First-principles data

| Compound | Space group | System | Method | Surface energy σ [J/m2] |
|---|---|---|---|---|
| Fe5Si2B (110) | I4/mcm, #140 | outermost layer half a layer of Fe2Si2, subsurface 2 Fe | r2SCAN | 2.39 |
| α-Bi2O3 (010) | P2_1/c, #14 | outermost layer O, subsurface Bi | r2SCAN | 0.29 |